{"compound": "tetragonal Sr4ReCrO8", "space_group": "P4/mmm", "method": "PBE+U", "magnetization M [μ_B/atom]": 0.00}
{"compound": "monoclinic CuInI4", "space_group": "P2/m", "method": "PBE+D3(BJ)", "remark": "doubtful", "G_Hill [GPa]": 7.91, "VRH-averaged elastic modulus E [GPa]": 21.03, "Poisson's ratio ν_H in the Hill approximation": 0.330}